Relaxed structures from a DFT study of Al(CH3CH(CH2)CH3)2Cl adsorbed on Al/Cu-terminated θ-CuAl2(101)

They can include metastable forms and reference structures, such as a clean host or a free molecule. Learned potentials proposed many of the starting structures, and made any amorphous part.

A slab (Al65C8ClCu32H18), relaxed in rev-vdW-DF2 with the first 40 atoms held:
124
Lattice="14.366 0 0 -5.9777 13.0633 0 0 0 25" pbc="T T F"
Al 4.841 0.175 6
Al 9.481 1.808 6
Al -0.245 3.441 6
Al 4.395 5.074 6
Al 9.035 6.707 6
Al -0.691 8.339 6
Al 3.949 9.972 6
Al 8.589 11.605 6
Cu 0.677 1.055 6.348
Cu 5.317 2.688 6.348
Cu 9.958 4.321 6.348
Cu 0.232 5.954 6.348
Cu 4.872 7.587 6.348
Cu 9.512 9.22 6.348
Cu -0.214 10.852 6.348
Cu 4.426 12.485 6.348
Al 12.49 0.901 6.696
Al 2.764 2.534 6.696
Al 7.404 4.167 6.696
Al -2.322 5.8 6.696
Al 2.318 7.433 6.696
Al 6.958 9.066 6.696
Al -2.768 10.699 6.696
Al 1.872 12.332 6.696
Al 7.045 1.556 7.896
Al 11.685 3.189 7.896
Al 1.959 4.822 7.896
Al 6.599 6.455 7.896
Al -3.127 8.088 7.896
Al 1.513 9.721 7.896
Al 6.153 11.353 7.896
Al -3.573 12.986 7.896
Cu 4.492 1.402 8.244
Cu 9.132 3.035 8.244
Cu -0.594 4.668 8.244
Cu 4.046 6.301 8.244
Cu 8.686 7.934 8.244
Cu -1.04 9.567 8.244
Cu 3.6 11.2 8.244
Cu 8.24 12.833 8.244
Al 10.045 0.655 8.573
Al 0.303 2.276 8.586
Al 4.949 3.913 8.591
Al 9.592 5.546 8.584
Al -0.153 7.174 8.584
Al 4.493 8.813 8.594
Al 9.144 10.44 8.582
Al -0.583 12.065 8.599
Al 12.47 0.856 9.747
Al 2.741 2.49 9.747
Al 2.294 7.362 9.72
Al 1.855 12.338 9.723
Al 7.393 4.128 9.757
Al -2.345 5.745 9.769
Al 6.94 9.011 9.76
Al -2.797 10.642 9.76
Cu 3.632 0.099 10.147
Cu 8.277 1.745 10.138
Cu -1.454 3.361 10.146
Cu 3.186 4.989 10.147
Cu 7.385 11.519 10.14
Cu 7.83 6.624 10.152
Cu -1.905 8.258 10.151
Cu 2.744 9.918 10.198
Al 5.724 1.545 10.49
Al 10.358 3.163 10.513
Al 0.634 4.777 10.506
Al 5.281 6.403 10.508
Al 9.91 8.058 10.512
Al 0.177 9.683 10.529
Al 4.84 11.332 10.513
Al -4.904 12.951 10.503
Al 9.963 0.585 11.634
Al -0.225 7.091 11.642
Al 4.457 8.731 11.624
Al -0.634 12.036 11.61
Al 0.226 2.204 11.663
Al 4.861 3.851 11.668
Al 9.512 5.475 11.666
Al 9.076 10.384 11.657
Cu 1.901 8.439 11.95
Cu 7.442 0.403 12.042
Cu 12.071 1.979 12.024
Cu 2.335 3.6 12.032
Cu 6.987 5.237 12.042
Cu -2.752 6.875 12.039
Cu 6.552 10.141 12.031
Cu -3.178 11.774 12.022
Al 2.751 1.219 12.309
Al 1.953 11.1 12.277
Al 6.555 12.659 12.323
Al 7.386 2.849 12.353
Al 12.044 4.484 12.356
Al 2.302 6.078 12.36
Al 6.96 7.746 12.352
Al -2.78 9.38 12.357
H 4.404 1.209 14.12
H 10.279 1.507 14.235
Al 7.405 0.134 14.521
Cl 2.148 10.781 14.517
H -0.83 12.005 14.844
H 4.615 12.207 14.996
C 4.575 1.001 15.206
C 10.188 1.276 15.321
H 5.997 2.667 15.307
H -3.152 12.762 15.346
C -0.388 12.917 15.289
H 12.04 0.119 15.362
C 4.992 13.054 15.59
C 8.703 1.113 15.66
H 2.478 1.415 15.696
H 8.233 2.117 15.721
C 3.226 0.612 15.815
C 5.09 2.304 15.817
H 11.881 2.583 15.787
H 4.334 3.102 15.752
H 10.295 3.396 15.841
C 10.822 2.455 16.067
H -0.216 12.668 16.357
H 8.601 0.689 16.68
H 4.912 12.773 16.654
H 3.339 0.413 16.893
H 5.341 2.16 16.882
H 10.774 2.295 17.156

A slab (Al65C8ClCu32H18), relaxed in rev-vdW-DF2 with the first 40 atoms held:
124
Lattice="14.366 0 0 -5.9777 13.0633 0 0 0 25" pbc="T T F"
Al 4.841 0.175 6
Al 9.481 1.808 6
Al -0.245 3.441 6
Al 4.395 5.074 6
Al 9.035 6.707 6
Al -0.691 8.339 6
Al 3.949 9.972 6
Al 8.589 11.605 6
Cu 0.677 1.055 6.348
Cu 5.317 2.688 6.348
Cu 9.958 4.321 6.348
Cu 0.232 5.954 6.348
Cu 4.872 7.587 6.348
Cu 9.512 9.22 6.348
Cu -0.214 10.852 6.348
Cu 4.426 12.485 6.348
Al 12.49 0.901 6.696
Al 2.764 2.534 6.696
Al 7.404 4.167 6.696
Al -2.322 5.8 6.696
Al 2.318 7.433 6.696
Al 6.958 9.066 6.696
Al -2.768 10.699 6.696
Al 1.872 12.332 6.696
Al 7.045 1.556 7.896
Al 11.685 3.189 7.896
Al 1.959 4.822 7.896
Al 6.599 6.455 7.896
Al -3.127 8.088 7.896
Al 1.513 9.721 7.896
Al 6.153 11.353 7.896
Al -3.573 12.986 7.896
Cu 4.492 1.402 8.244
Cu 9.132 3.035 8.244
Cu -0.594 4.668 8.244
Cu 4.046 6.301 8.244
Cu 8.686 7.934 8.244
Cu -1.04 9.567 8.244
Cu 3.6 11.2 8.244
Cu 8.24 12.833 8.244
Al 10.029 0.645 8.59
Al 0.312 2.28 8.583
Al 4.932 3.908 8.584
Al 9.581 5.547 8.593
Al -0.138 7.176 8.585
Al 4.496 8.799 8.596
Al 9.164 10.454 8.572
Al -0.585 12.073 8.59
Al 12.477 0.867 9.747
Al 7.38 4.092 9.717
Al 6.941 9.071 9.703
Al 2.741 2.481 9.766
Al -2.34 5.749 9.763
Al 2.288 7.376 9.767
Al -2.782 10.65 9.766
Al 1.849 12.279 9.764
Cu 3.631 0.093 10.149
Cu 8.273 1.72 10.15
Cu -1.45 3.361 10.15
Cu 2.736 9.895 10.148
Cu 7.389 11.545 10.124
Cu 3.18 4.992 10.151
Cu 7.831 6.648 10.192
Cu -1.895 8.259 10.151
Al 5.721 1.508 10.507
Al 10.368 3.136 10.507
Al 0.63 4.794 10.512
Al 5.262 6.412 10.526
Al 9.923 8.067 10.514
Al 0.187 9.688 10.513
Al 4.827 11.343 10.481
Al -4.898 12.964 10.513
Al 4.859 3.821 11.642
Al 9.542 5.463 11.621
Al 4.45 8.768 11.603
Al 9.067 10.388 11.632
Al 9.953 0.582 11.669
Al 0.232 2.212 11.665
Al -0.204 7.119 11.658
Al -0.662 12.003 11.662
Cu 6.985 5.17 11.944
Cu 7.427 0.329 12.039
Cu 12.074 1.971 12.036
Cu 2.333 3.61 12.04
Cu -2.732 6.875 12.036
Cu 1.912 8.509 12.035
Cu 6.55 10.196 11.998
Cu -3.192 11.777 12.037
Al 7.035 7.833 12.254
Al 6.502 12.645 12.325
Al 2.771 1.224 12.35
Al 7.388 2.812 12.359
Al 12.045 4.478 12.352
Al 2.305 6.113 12.36
Al -2.769 9.385 12.359
Al 1.872 11.009 12.357
H 8.501 12.482 14.18
Cl 7.291 7.515 14.482
Al 6.671 9.951 14.464
H 4.306 10.82 14.746
H 4.292 9.061 14.788
H 9.177 10.17 14.97
C 4.823 9.947 15.194
C 8.475 12.21 15.263
C 8.283 10.69 15.365
H -3.71 12.154 15.373
H 6.34 12.7 15.447
H 1.568 0.688 15.743
H 13.407 0.994 15.804
C -4.556 12.665 15.86
C 7.31 12.967 15.904
H 8.221 10.406 16.436
H 2.614 9.218 16.737
C 4.654 9.976 16.723
H 2.719 10.992 16.662
H -4.518 12.432 16.937
H 4.826 7.821 16.985
H 7.243 12.728 16.978
C 3.174 10.094 17.106
H 5.174 10.872 17.114
H 6.366 8.685 17.193
C 5.282 8.744 17.38
H 3.041 10.146 18.198
H 5.133 8.754 18.471

A slab (Al65C8ClCu32H18), relaxed in rev-vdW-DF2 with the first 40 atoms held:
124
Lattice="14.366 0 0 -5.9777 13.0633 0 0 0 25" pbc="T T F"
Al 4.841 0.175 6
Al 9.481 1.808 6
Al -0.245 3.441 6
Al 4.395 5.074 6
Al 9.035 6.707 6
Al -0.691 8.339 6
Al 3.949 9.972 6
Al 8.589 11.605 6
Cu 0.677 1.055 6.348
Cu 5.317 2.688 6.348
Cu 9.958 4.321 6.348
Cu 0.232 5.954 6.348
Cu 4.872 7.587 6.348
Cu 9.512 9.22 6.348
Cu -0.214 10.852 6.348
Cu 4.426 12.485 6.348
Al 12.49 0.901 6.696
Al 2.764 2.534 6.696
Al 7.404 4.167 6.696
Al -2.322 5.8 6.696
Al 2.318 7.433 6.696
Al 6.958 9.066 6.696
Al -2.768 10.699 6.696
Al 1.872 12.332 6.696
Al 7.045 1.556 7.896
Al 11.685 3.189 7.896
Al 1.959 4.822 7.896
Al 6.599 6.455 7.896
Al -3.127 8.088 7.896
Al 1.513 9.721 7.896
Al 6.153 11.353 7.896
Al -3.573 12.986 7.896
Cu 4.492 1.402 8.244
Cu 9.132 3.035 8.244
Cu -0.594 4.668 8.244
Cu 4.046 6.301 8.244
Cu 8.686 7.934 8.244
Cu -1.04 9.567 8.244
Cu 3.6 11.2 8.244
Cu 8.24 12.833 8.244
Al 10.041 0.645 8.586
Al 0.309 2.279 8.589
Al 4.954 3.907 8.586
Al 9.592 5.542 8.586
Al -0.135 7.177 8.587
Al 4.508 8.814 8.586
Al 9.145 10.443 8.586
Al -0.577 12.065 8.613
Al 12.473 0.852 9.765
Al 2.744 2.479 9.766
Al 7.388 4.115 9.763
Al -2.344 5.75 9.761
Al 2.291 7.407 9.771
Al 6.941 9.021 9.752
Al -2.79 10.656 9.751
Al 1.865 12.283 9.765
Cu 8.277 1.731 10.142
Cu 3.194 4.995 10.144
Cu 7.831 6.626 10.146
Cu -1.895 8.267 10.145
Cu 3.646 0.093 10.157
Cu -1.453 3.362 10.151
Cu 2.753 9.905 10.162
Cu 7.388 11.528 10.152
Al 5.727 1.517 10.505
Al 10.359 3.169 10.511
Al 0.629 4.785 10.501
Al 5.28 6.427 10.517
Al 9.915 8.066 10.508
Al 0.209 9.704 10.532
Al 4.835 11.327 10.517
Al -4.888 12.955 10.513
Al 9.965 0.592 11.648
Al 4.882 3.841 11.647
Al -0.198 7.125 11.611
Al 4.445 8.747 11.647
Al 0.24 2.214 11.654
Al 9.524 5.491 11.655
Al 9.08 10.38 11.661
Al -0.607 11.996 11.689
Cu 7.437 0.335 12.009
Cu 12.072 1.983 12.036
Cu 2.344 3.616 12.029
Cu 6.994 5.239 12.03
Cu -2.732 6.883 12.027
Cu 6.549 10.148 12.035
Cu -3.169 11.782 12.038
Cu 1.924 8.541 12.075
Al 2.303 6.126 12.296
Al 6.999 7.765 12.331
Al -2.748 9.395 12.325
Al 2.777 1.226 12.355
Al 7.396 2.838 12.355
Al 12.044 4.491 12.355
Al 2.074 11.047 12.45
Al 6.521 12.656 12.354
H 4.237 6.178 14.068
H -0.723 9.355 14.082
Al 2.371 8.785 14.544
Cl 3.107 11.084 14.555
H 4.893 8.47 14.884
H 0.341 11.396 15.099
C 4.217 6.424 15.159
C -0.603 9.413 15.191
H 2.098 5.866 15.334
H 6.4 6.511 15.265
C 4.014 7.938 15.294
H -1.433 11.433 15.256
H 0.455 7.557 15.533
H -1.967 7.732 15.502
H -2.766 9.325 15.54
H 5.728 4.89 15.569
C 0.67 8.644 15.568
C -0.521 10.895 15.563
H 3.23 4.543 15.685
C 5.563 5.968 15.732
C 3.074 5.628 15.792
C -1.848 8.78 15.819
H 3.99 8.201 16.373
H 0.923 8.855 16.627
H -0.416 11.008 16.655
H 5.6 6.16 16.817
H 2.996 5.859 16.867
H -1.771 8.796 16.918

A slab (Al65C8ClCu32H18), relaxed in rev-vdW-DF2 with the first 40 atoms held:
124
Lattice="14.366 0 0 -5.9777 13.0633 0 0 0 25" pbc="T T F"
Al 4.841 0.175 6
Al 9.481 1.808 6
Al -0.245 3.441 6
Al 4.395 5.074 6
Al 9.035 6.707 6
Al -0.691 8.339 6
Al 3.949 9.972 6
Al 8.589 11.605 6
Cu 0.677 1.055 6.348
Cu 5.317 2.688 6.348
Cu 9.958 4.321 6.348
Cu 0.232 5.954 6.348
Cu 4.872 7.587 6.348
Cu 9.512 9.22 6.348
Cu -0.214 10.852 6.348
Cu 4.426 12.485 6.348
Al 12.49 0.901 6.696
Al 2.764 2.534 6.696
Al 7.404 4.167 6.696
Al -2.322 5.8 6.696
Al 2.318 7.433 6.696
Al 6.958 9.066 6.696
Al -2.768 10.699 6.696
Al 1.872 12.332 6.696
Al 7.045 1.556 7.896
Al 11.685 3.189 7.896
Al 1.959 4.822 7.896
Al 6.599 6.455 7.896
Al -3.127 8.088 7.896
Al 1.513 9.721 7.896
Al 6.153 11.353 7.896
Al -3.573 12.986 7.896
Cu 4.492 1.402 8.244
Cu 9.132 3.035 8.244
Cu -0.594 4.668 8.244
Cu 4.046 6.301 8.244
Cu 8.686 7.934 8.244
Cu -1.04 9.567 8.244
Cu 3.6 11.2 8.244
Cu 8.24 12.833 8.244
Al 10.018 0.643 8.584
Al 0.302 2.282 8.593
Al 4.951 3.91 8.585
Al 9.583 5.532 8.601
Al -0.12 7.187 8.572
Al 4.5 8.807 8.59
Al 9.14 10.443 8.591
Al -0.578 12.078 8.582
Al 12.466 0.832 9.718
Al -2.341 5.803 9.71
Al -2.78 10.663 9.749
Al 2.747 2.483 9.762
Al 7.377 4.112 9.77
Al 2.304 7.383 9.761
Al 6.936 9.014 9.76
Al 1.85 12.277 9.77
Cu 3.192 4.992 10.149
Cu 7.825 6.628 10.149
Cu -1.893 8.279 10.125
Cu 2.739 9.89 10.149
Cu 7.38 11.52 10.148
Cu 3.637 0.095 10.151
Cu 8.268 1.727 10.151
Cu -1.448 3.385 10.193
Al 5.717 1.528 10.512
Al 10.349 3.158 10.531
Al 0.647 4.796 10.509
Al 5.274 6.42 10.511
Al 9.915 8.072 10.487
Al 0.185 9.696 10.515
Al 4.827 11.307 10.509
Al -4.891 12.935 10.505
Al 9.947 0.561 11.641
Al 0.261 2.197 11.623
Al 9.543 5.504 11.627
Al -0.213 7.116 11.622
Al 4.886 3.854 11.658
Al 4.422 8.736 11.664
Al 9.059 10.381 11.665
Al -0.66 12.008 11.664
Cu 12.068 1.915 11.948
Cu 7.421 0.343 12.039
Cu 2.357 3.607 12.036
Cu 7.002 5.245 12.039
Cu -2.729 6.933 12.011
Cu 1.894 8.508 12.034
Cu 6.533 10.13 12.038
Cu -3.186 11.77 12.036
Al 12.164 4.58 12.268
Al 6.952 7.746 12.345
Al -2.786 9.382 12.334
Al 2.762 1.212 12.353
Al 7.396 2.848 12.359
Al 2.322 6.116 12.354
Al 1.868 11.015 12.359
Al 6.499 12.617 12.356
H 9.162 7.98 14.211
H -0.216 8.275 14.354
Cl -1.709 4.334 14.465
Al -2.313 6.781 14.466
H 9.828 5.714 15.114
H 0.713 6.029 15.182
C -0.679 7.685 15.17
H 2.063 8.129 15.229
C 9.355 7.828 15.298
H -3.468 9.392 15.328
C 10.326 6.647 15.441
H 7.55 6.625 15.561
H 9.265 9.975 15.717
H 7.295 8.372 15.817
C 9.956 9.126 15.84
C 0.409 6.849 15.865
H -1.06 8.442 15.888
C 8.006 7.542 15.966
C 1.655 7.693 16.155
H 10.564 6.501 16.515
H 2.449 7.092 16.628
H 1.407 8.524 16.835
H 10.184 9.026 16.915
H -0.993 5.572 16.974
H 8.138 7.4 17.051
C -0.117 6.214 17.155
H 0.653 5.597 17.642
H -0.421 6.998 17.869
